vacancy-ordered double perovskite Cs2TiI6 | r2SCAN meta-GGA | cell volume per atom: 43.8 A^3/atom
monoclinic ordered Li2Zr0.5Ti0.5O3 in C2/m, no. 12 | G0W0@r2SCAN | computed difference between the direct and fundamental G0W0 band gaps without excitonic effects: 0.09 eV
orthorhombic Mn3BiSb2 in Cmcm, no. 63 | r2SCAN meta-GGA | E_form: -0.17 eV atom⁻¹
tetragonal CsBiFe2O5 in P4/mmm, no. 123 | r2SCAN+rVV10 | highest magnetic moment on any atom: 3.57 μB | magnetization: 0.00 T | FM stabilisation energy against the most favourable competing order: -362.4 meV per magnetic atom
tetragonal CoF3 in I4/mmm, no. 139 | r2SCAN+U | E_form: -2.11 eV atom⁻¹ [lab value: CoF3 (R-3c): formation enthalpy -811.2 kJ/mol (298 K)]
orthorhombic HfO2 in Pmn2_1, no. 31 | HSE06 hybrid DFT | computed energy band gap: 5.48 eV [lab value: HfO2 (monoclinic, P21/c): band gap 5.8 eV]
Lu2MgZrO6 in P21/c | HSE06 hybrid DFT | computed direct gap Eg^dir: 6.62 eV | calculated density: 7.82 g/cm3
rhombohedral Cu3Mg(OH)6Cl2 in R-3m, no. 166 | DFT (PBEsol) | energy width of the frontier d-orbital band: 1.18 eV | maximum hopping amplitude t_max of the frontier d bands: 0.159 eV | electronic dimensionality from the connectivity of the dominant hopping integrals: 2 | frontier d-level spread: 0.00 eV
tetragonal BiOCl in P4/ncc, no. 130 | r2SCAN+rVV10 | E_form: -1.47 eV atom⁻¹ [lab value: BiOCl (tetragonal, P4/nmm): formation enthalpy -366.9 kJ/mol, or -1.268 eV/atom (298 K)]
KLiBe2As2 in P-3m1 | r2SCAN meta-GGA | cell volume per atom: 18.9 A^3/atom
Sr2Fe2O5 in I4/mmm | r2SCAN meta-GGA | calculated density: 5.11 g/cm3 | E_compound − E_competing phases: 118 meV atom⁻¹ | E_coh: 5.28 eV atom⁻¹
hexagonal Mg2IrP in P6_3/mmc, no. 194 | DFT (PBE) | cell volume per atom: 16.6 A^3/atom
Sr2MgPoO6 in R3 | r2SCAN meta-GGA | cell volume per atom: 14.8 A^3/atom
monoclinic Cu4O5 in C2/m, no. 12 | r2SCAN meta-GGA | cell volume per atom: 10.3 A^3/atom
LiVN2 in Pna21 | r2SCAN meta-GGA | calculated density: 3.18 g/cm3 | E_compound − E_competing phases: -1 meV atom⁻¹ | E_coh: 4.97 eV atom⁻¹
LaRhAs in P63/mmc | r2SCAN meta-GGA | net spin moment: 0.00 μB per atom
hexagonal SrPt2 in P6_3/mmc, no. 194 | r2SCAN meta-GGA | E_form: -0.88 eV atom⁻¹
tetragonal LiAgSnTe2 in P4/nmm, no. 129 | HSEsol | E_form: -0.49 eV atom⁻¹
La4C2Cl5 in Immm | DFT (PBEsol) | net spin moment: 0.00 μB per atom
rhombohedral Cs2Zn3Al3P6 in R32, no. 155 | r2SCAN meta-GGA | computed energy band gap: 0.00 eV
CsBF4 in P4/nmm | HSE06 hybrid DFT | E_form: -3.16 eV atom⁻¹ [lab value: CsBF4 (Pnma): formation enthalpy -1887.8 kJ/mol, or -3.261 eV/atom (298 K)]
KMoCl3 in C2/m | r2SCAN+U+rVV10 | computed direct gap Eg^dir: 2.16 eV
monoclinic CsTlSe in C2/m, no. 12 | DFT (PBE) | calculated density: 5.28 g/cm3 | E_compound − E_competing phases: -52 meV atom⁻¹ | E_coh: 2.56 eV atom⁻¹
B2 CoGa in Pm-3m | DFT (PBE) | net spin moment: 0.00 μB per atom
Na5IO6 in C2/m | DFT (PBE) | E_form: -1.29 eV atom⁻¹
tetragonal Mg4MoSiO9 in P-4m2, no. 115 | DFT (PBE) | E_form: -2.47 eV atom⁻¹
trigonal Mn2RuPd6Pt3 in P-3m1, no. 164 | r2SCAN meta-GGA | net spin moment: 1.12 μB per atom
ThZr2O6 in C2/c | r2SCAN meta-GGA | cell volume per atom: 13.2 A^3/atom
V3SbH in Ama2 | r2SCAN meta-GGA | cell volume per atom: 12.3 A^3/atom
trigonal Bi2O2S in P-3m1, no. 164 | r2SCAN+D4, harmonic | frequency of the lowest-lying optic mode at the Brillouin-zone centre (r²SCAN, imaginary taken as negative): 67 cm-1 | highest Γ-point phonon frequency without LO-TO splitting (r2SCAN): 391 cm-1 | lowest r2SCAN vibrational frequency among modes that double the unit cell (negative for an imaginary mode): 45 cm-1 | largest imaginary phonon frequency (r2SCAN, given as negative, 0 if none): -42 cm-1 | highest r2SCAN phonon frequency: 496 cm-1
hexagonal LiEuF3 in P6_3/m, no. 176 | r2SCAN meta-GGA | calculated density: 6.33 g/cm3 | E_compound − E_competing phases: 59 meV atom⁻¹ | E_coh: 4.94 eV atom⁻¹
hexagonal KNbS2 in P6_3/mmc, no. 194 | HSE06+D3 | net spin moment: 0.00 μB per atom